Within ωB97M-V/SMD//B3LYP-D4, the aqueous cleavage of the Si-Si bond of SiH3-SiH3 (a cluster model of silicon) by HF2⁻ (3 further explicit waters, etchant at 1 mol/L, associative path) (remark: this method missed its lab check; in ωB97M-V/SMD it lies below a neighboring minimum, so is no barrier from that side) is found to have a third transition-state free energy at 25 °C for silicon–fluorine bond formation with hydrogen transfer, referenced to infinitely separated reactants of 88.1 kJ/mol and a relative Gibbs energy of TS4 (2 H transfers, 25 °C, separated reactants taken as zero) of 81.2 kJ/mol.

Within optB88-vdW//rev-vdW-DF2, SiH₄(ads) on TiSi₂(111) (C54 phase, Si termination) with a precoverage of 8.8 Si/nm² (periodic surface cell of 1.36 square nanometres) (remark: the same calculation in rev-vdW-DF2 missed its lab check on clean surfaces) is found to have an adsorption energy E_ads (negative = bound) of -0.28 eV.

the gas-phase abstraction Ru(C6H6)(chd) + NH2 → Ru(cyclo[CH2CHCHCHCHCH])(C6H6) + NH3 (chd: 1,3-cyclohexadiene) was studied in ωB97X-D3(BJ), where its molar reaction entropy ΔrS at T = 298 K and p = 1 bar equals 4.3 J/(mol K) and its ZPE contribution to the enthalpy of reaction equals 3.6 kJ/mol.

A Zn atom (bonded to 4 O; 3.19 Å from the defect) at an O vacancy (charge +2; the missing O was bonded to 4 Zn; nearest metals Zn at 2.0 Å, Zn at 2.4 Å, Zn at 2.4 Å, Zn at 2.5 Å and Zn at 3.2 Å) in In-Zn-O in the amorphous phase (In:Zn at. ratio 1:5) was studied in r2SCAN (remark: such values missed their lab check; a learned potential made the glass; includes a lasting rearrangement of the glass), where its QCC C_Q for Zn-67 equals -15.4 MHz and its electric field gradient asymmetry parameter equals 0.87.

a pair of neutral Pd and Os atoms in vacuum (for the lowest-energy unrestricted determinant found) was studied in scalar-relativistic r2SCAN (remark: spin-contaminated, so the true ground state's may differ), where its net unpaired electron count at an internuclear distance of 0.45 Å equals 2 and its net unpaired electron count at an internuclear distance of 0.7 Å equals 2.

Rh growth on Rh(111) by thermal ALD, half-cycle A: RhF₆, half-cycle B: CH₃CH₂OH (doses: 10 Pa for 2 s then 100 Pa for 10 s, with 5 s purges) was studied in a mean-field microkinetic model on RPBE//rev-vdW-DF2 (worse than guessing on published processes) (remark: this model missed its lab check; saturation is unsure, as dense layers rebuild the surface; near this end, etching may be this functional's error), where its ALD process window, max. temperature (50–400 °C scanned) equals 325 °C.

Within rev-vdW-DF2//r2SCAN+rVV10, the reaction O-H* + SiMe3(NMe2) → O-SiMe3* + HNMe2 (first ligand exchange) on β-Si₃N₄(0001), surface coverage 6.0 OH nm⁻² and 6.0 NH nm⁻² (1.50 nm² simulation cell) (remark: not checked against measurements) is found to have an adsorption energy prior to reaction, negative for binding of -0.90 eV, a reaction energy from separated reactants to separated products of -0.84 eV, a reaction energy ΔE, separated reactants → separated products, at the most favorable site found of -0.94 eV, a reaction energy excluding product desorption (separated reactants to adsorbed products) of -1.73 eV and an energy needed to release the adsorbed product into the gas phase of 0.90 eV.

Within HSE06 on r2SCAN+rVV10 geometries, non-polar orthorhombic (Pbcn) HfO2 with La on 6.25% of the cation sites and W on 3.12% of the cation sites (stress-free, one quasi-random Hf29La2WO64 cell) (remark: not checked against measurements) is found to have an energy relative to the polar orthorhombic Pca2_1 phase of -3.9 meV per formula unit.